r2SCAN predicts that CaRuZn3 (Cmcm) (remark: elastically unstable) has a D_calc of 6.34 g/cm^3.
r2SCAN gives RbAmW2O8 (rubidium americium tungsten oxide) (C2/c) a mean Bader atomic volume of rubidium of 23.3 Å3, a mean Bader atomic volume of americium of 17.1 Å3, a mean Bader atomic volume of tungsten of 9.2 Å3 and a mean Bader atomic volume of oxygen of 13.5 Å3.